First-principles data

* chalcopyrite MgGeAs₂, P = 1 GPa: GLLB-SC CBM effective mass 0.12 mₑ
* MgTi₃Cu₄ (R-3m): DFT-r2SCAN elastic modulus C13 70.49 GPa, elastic modulus C33 224.7 GPa, elastic modulus C44 40.81 GPa, largest local magnetic moment (spin contribution) 0.874 μB, Poisson's ratio (Hill) 0.335, polycrystalline longitudinal sound velocity 5.493 km/s
* La₂WO₆ (C2/m): DFT-PBEsol CBM effective mass 2.50 mₑ
* BaAl₂ZrO₆ (P2₁/c): MACE-MPA-0 (machine-learned potential) (remark: without LO-TO splitting) ω_max(Γ) 934 cm⁻¹
* Lu2AuCu (Pmc21): PET-MAD-S 1.6 (machine-learned potential) (remark: without LO-TO splitting) ω_max(Γ) 153 cm⁻¹
* CoPtNi2Si4 (Pmm2): DFT-PBEsol (remark: doubtful: the average over energy may be far from the value at the Fermi level itself, and can even change the other way) average DOS within approximately ±0.2 eV of the Fermi level 0.223 states/eV per atom
* elpasolite Cs₂LiLaI₆: DFT-PBEsol (remark: doubtful) directionally averaged hole effective mass (harmonic mean) 0.930 mₑ
* ZnNbVO6 (Cm): DFT-PBEsol mean atomic volume 11.5 A^3/atom
* Co₂HfSi₂ (I4/mmm), uniaxial ε_[110] = +3%, ε⊥ = 0: DFT-r2SCAN average DOS within approximately ±0.2 eV of the Fermi level 0.505 states/eV per atom, σ_uniaxial (tensile > 0) 10.10 GPa
* SbS₂ (C2/m): PBEsol+D3 calculated Eg^dir 1.240 eV
* Hf₄N₃ (C2/m), (001) biaxial strain, ε = -2%: DFT-r2SCAN longest center-to-vertex distance in the N coordination polyhedron 2.290 Å, ε⊥ (normal to the (001) plane) 1.627 %
* La₃YAl₂O₉ (P3m1): MACE-MPA-0 (machine-learned potential) enthalpy of formation -3.08 eV atom⁻¹
* hexagonal GeSb₄Te₇ (P-3m1), strained +4.5% in shear between [11-20] and [1-100]: B1WC (remark: doubtful) calculated Eg^dir 0.587 eV
* Zn₃N₂ (Fmmm), under uniaxial strain of -3.6% in the [001] direction: DFT-PBEsol (remark: doubtful: it relaxed to a cell whose proportions differ from the given one's by over 8%) mean atomic volume 11.3 A^3/atom
* BaPb₄S₅ (Immm), at the lattice parameters of BaPb₄Se₅: DFT-r2SCAN calculated Eg^dir 1.600 eV
* MgTaRuAu (F-43m), at the lattice parameters of MgTaRuIr: HSE03 average DOS within approximately ±0.2 eV of the Fermi level 0.554 states/eV per atom, mean carrier speed at the Fermi energy 4.909 10⁵ m/s
* MgHgS₂ (P3m1): PET-MAD-S 1.6 (machine-learned potential) frequency of the lowest Γ-point optical mode (negative values denote imaginary frequencies) 49.37 cm⁻¹
* Ti₁₀PdPt (C2/m): DFT-r2SCAN unit-cell edge length a 8.793 Å, cell length b 6.495 Å, lattice parameter c 7.243 Å, crystal density 6.571 g/cm^3, average nearest-neighbor distance 2.723 Å, interaxial angle β in the conventional cell 107.6 °
* ZrS₂, two-dimensional (2D) nanosheet, at the lattice parameters of SnS₂: MS2 valence band maximum below the vacuum level 6.73 eV
* Hf₂Ni₃CuGa₂ (P3m1), uniaxial ε_[0001] = +1.5%, ε⊥ = 0: DFT-PBEsol average DOS within approximately ±0.2 eV of the Fermi level 0.461 states/eV per atom, strain energy Es 2.691 meV atom⁻¹, σ_uniaxial (tensile > 0) 4.079 GPa
* LiNbCoAl (P4/nmm): LAK average DOS within approximately ±0.4 eV of the Fermi level 0.649 states/eV per atom
* Ag₄AlGa₃Se₈ (C2): DFT-r2SCAN enthalpy of formation -0.59 eV atom⁻¹
* 21R-SiC, under uniaxial strain of -2% in the [1-100] direction: PET-MAD-S 1.6 (machine-learned potential) strain energy Es 5.584 meV atom⁻¹, σ_uniaxial (tensile > 0) -8.679 GPa
* ScInPbCl₆ (P312): WC calculated Eg 3.13 eV